With RPBE ΔSCF on r²SCAN+rVV10 geometries, we obtain for a surface Ir atom (bonded to H and 9 Ir; level with the adsorbate-free surface's top heavy atom; one of 3 alike) beside reacted SiH2(NMe2)2 (split into C4H12N2Si (on Ir) and 2 × H (on Ir)) on bare Ir(111) (coverage 0.98 per nm²) (remark: its lab check passed, but had no case like this; other products may be lower) an Ir 4f7/2 binding energy (referenced to the Fermi level, calibrated to one measured line) of 60.37 eV and an E_B(Ir 4f7/2) − E_B(substrate Ir 4f7/2) of -0.44 eV.